DFT results

[PBE0-D3(BJ)/SMD//B3LYP-D4] Si-Si bond-breaking attack of HF2⁻(aq) on the SiH2(SiH3)-SiH3 cluster model of silicon, no further explicit waters, etchant at 1 mol/L, associative path (remark: this method missed its lab check; with so few waters the separated reactants lie too high, so the etchant seems too reactive): Gibbs free energy of association of the separated reactants into the reactant complex at 25 °C = 29.9 kJ mol⁻¹, G(TS1) − G(separated reactants) for Si–F formation at 25 °C = 76.8 kJ mol⁻¹, Gibbs free energy at 25 °C of adduct intermediate Int1 referenced to the infinitely separated reactants = 52.7 kJ mol⁻¹, ΔG(separated reactants → Int2) at 25 °C, with the bond cleaved and a new substituent on the central atom = 82.2 kJ mol⁻¹, G_rel of the product complex (25 °C, reference: infinitely separated reactants) = -48.4 kJ mol⁻¹